First-principles data

BH3* → BH2* + H* on Rh(211) at an hfac precoverage of 1.7 nm⁻², 1.78 nm² cell, hfac: hexafluoroacetylacetonate by rev-vdW-DF2 (remark: the layer has a lower arrangement that the search missed; the search may have missed a lower arrangement of the layer) => B-H distance in the transition state (breaking bond) 2.27 Å, magnitude of the transition state's imaginary frequency (rigid slab) 238 cm-1, net Bader charge on the adsorbate in the transition state 0.08 e, zero-point correction to the forward barrier -0.08 eV